Computed values

V₃Ru in No. 71 | DFT (r2SCAN) (remark: without LO-TO splitting) | ω_max(Γ) 318 cm⁻¹
MgLuYAl in F-43m | DFT (PBEsol) | incompressibility 60 GPa